When Pd₃Pt₄Zn₂ (#12) is calculated with DFT-r2SCAN, the spectral reflectance R(λ) at 450 nm is 58 %, the spectral reflectance R(λ) at 550 nm is 65 %, the spectral reflectance R(λ) at 633 nm is 70 % and the spectral reflectance R(λ) at 650 nm is 70 %.
We ran DFT-r2SCAN on Mg₃Zn₂In (#65) and found that its spectral reflectance R(λ) at 450 nm is 81 %, its spectral reflectance R(λ) at 550 nm is 71 %, its spectral reflectance R(λ) at 633 nm is 79 % and its spectral reflectance R(λ) at 650 nm is 82 %.
We ran DFT-r2SCAN on La₃Ag₄Sn₂ (#12) and found that its spectral reflectance R(λ) at 450 nm is 42 %, its spectral reflectance R(λ) at 550 nm is 52 %, its spectral reflectance R(λ) at 633 nm is 53 % and its spectral reflectance R(λ) at 650 nm is 53 %.
We ran DFT-r2SCAN on Zr₂Cu₂Zn (#127) and found that its spectral reflectance R(λ) at 450 nm is 53 %, its spectral reflectance R(λ) at 550 nm is 54 %, its spectral reflectance R(λ) at 633 nm is 55 % and its spectral reflectance R(λ) at 650 nm is 55 %.
We ran DFT-r2SCAN on VCrFeSi (#216) and found that its spectral reflectance R(λ) at 450 nm is 59 %, its spectral reflectance R(λ) at 550 nm is 61 %, its spectral reflectance R(λ) at 633 nm is 56 % and its spectral reflectance R(λ) at 650 nm is 55 %.
When TmZn₃ (#62) is calculated with DFT-r2SCAN, the spectral reflectance R(λ) at 450 nm is 56 %, the spectral reflectance R(λ) at 550 nm is 55 %, the spectral reflectance R(λ) at 633 nm is 58 % and the spectral reflectance R(λ) at 650 nm is 59 %.
When Ba₂Ga₇Ge (#115) is calculated with DFT-r2SCAN, the spectral reflectance R(λ) at 450 nm is 61 %, the spectral reflectance R(λ) at 550 nm is 59 %, the spectral reflectance R(λ) at 633 nm is 58 % and the spectral reflectance R(λ) at 650 nm is 58 %.
We ran DFT-r2SCAN on Ba₂PtAu₃In₄ (#115) and found that its spectral reflectance R(λ) at 450 nm is 55 %, its spectral reflectance R(λ) at 550 nm is 68 %, its spectral reflectance R(λ) at 633 nm is 69 % and its spectral reflectance R(λ) at 650 nm is 69 %.
When La₂PdSi₃ (#44) is calculated with DFT-r2SCAN, the spectral reflectance R(λ) at 450 nm is 45 %, the spectral reflectance R(λ) at 550 nm is 49 %, the spectral reflectance R(λ) at 633 nm is 48 % and the spectral reflectance R(λ) at 650 nm is 48 %.
When YbAg₂ (#74) is calculated with DFT-r2SCAN, the spectral reflectance R(λ) at 450 nm is 72 %, the spectral reflectance R(λ) at 550 nm is 73 %, the spectral reflectance R(λ) at 633 nm is 67 % and the spectral reflectance R(λ) at 650 nm is 67 %.
When La8PTe4S3 (R-3m) is calculated with r²SCAN+rVV10, the spectral reflectance R(λ) at 450 nm is 21 %, the spectral reflectance R(λ) at 550 nm is 15 %, the spectral reflectance R(λ) at 633 nm is 19 % and the spectral reflectance R(λ) at 650 nm is 25 %.
When V₂AuC (#166) is calculated with DFT-r2SCAN, the spectral reflectance R(λ) at 450 nm is 51 %, the spectral reflectance R(λ) at 550 nm is 60 %, the spectral reflectance R(λ) at 633 nm is 63 % and the spectral reflectance R(λ) at 650 nm is 61 %.
When Ba3Ag9Au2 (Immm) is calculated with DFT-r2SCAN, the spectral reflectance R(λ) at 450 nm is 56 %, the spectral reflectance R(λ) at 550 nm is 61 %, the spectral reflectance R(λ) at 633 nm is 61 % and the spectral reflectance R(λ) at 650 nm is 61 %.
We ran DFT-r2SCAN on Hf2ZnAl (Amm2) and found that its spectral reflectance R(λ) at 450 nm is 37 %, its spectral reflectance R(λ) at 550 nm is 45 %, its spectral reflectance R(λ) at 633 nm is 47 % and its spectral reflectance R(λ) at 650 nm is 47 %.
When HoCuAs2 (P4/nmm) is calculated with DFT-r2SCAN, the spectral reflectance R(λ) at 450 nm is 39 %, the spectral reflectance R(λ) at 550 nm is 43 %, the spectral reflectance R(λ) at 633 nm is 49 % and the spectral reflectance R(λ) at 650 nm is 49 %.
We ran DFT-r2SCAN on CeNi3 (P63/mmc) and found that its spectral reflectance R(λ) at 450 nm is 59 %, its spectral reflectance R(λ) at 550 nm is 62 %, its spectral reflectance R(λ) at 633 nm is 63 % and its spectral reflectance R(λ) at 650 nm is 63 %.
We ran r²SCAN+rVV10 on Ba₂AuSb₂ (#12) and found that its spectral reflectance R(λ) at 450 nm is 42 %, its spectral reflectance R(λ) at 550 nm is 41 %, its spectral reflectance R(λ) at 633 nm is 44 % and its spectral reflectance R(λ) at 650 nm is 44 %.
When Sr₄Rh₂CuZn (#187) is calculated with r²SCAN+rVV10, the spectral reflectance R(λ) at 450 nm is 45 %, the spectral reflectance R(λ) at 550 nm is 51 %, the spectral reflectance R(λ) at 633 nm is 46 % and the spectral reflectance R(λ) at 650 nm is 45 %.
We ran DFT-r2SCAN on SrYMgIn (#216) and found that its spectral reflectance R(λ) at 450 nm is 57 %, its spectral reflectance R(λ) at 550 nm is 55 %, its spectral reflectance R(λ) at 633 nm is 58 % and its spectral reflectance R(λ) at 650 nm is 59 %.
When Nb₂WGa₂ (#127) is calculated with DFT-r2SCAN, the spectral reflectance R(λ) at 450 nm is 48 %, the spectral reflectance R(λ) at 550 nm is 51 %, the spectral reflectance R(λ) at 633 nm is 49 % and the spectral reflectance R(λ) at 650 nm is 49 %.
When LaAgGa₃ (#119) is calculated with DFT-r2SCAN, the spectral reflectance R(λ) at 450 nm is 58 %, the spectral reflectance R(λ) at 550 nm is 58 %, the spectral reflectance R(λ) at 633 nm is 55 % and the spectral reflectance R(λ) at 650 nm is 54 %.
When Ba₂PtAgZn (#11) is calculated with DFT-r2SCAN, the spectral reflectance R(λ) at 450 nm is 43 %, the spectral reflectance R(λ) at 550 nm is 45 %, the spectral reflectance R(λ) at 633 nm is 48 % and the spectral reflectance R(λ) at 650 nm is 50 %.
When YAg6Sn6 (Immm) is calculated with DFT-r2SCAN, the spectral reflectance R(λ) at 450 nm is 65 %, the spectral reflectance R(λ) at 550 nm is 68 %, the spectral reflectance R(λ) at 633 nm is 69 % and the spectral reflectance R(λ) at 650 nm is 70 %.
When TiNb₂Zn₆ (#191) is calculated with DFT-r2SCAN, the spectral reflectance R(λ) at 450 nm is 46 %, the spectral reflectance R(λ) at 550 nm is 53 %, the spectral reflectance R(λ) at 633 nm is 54 % and the spectral reflectance R(λ) at 650 nm is 54 %.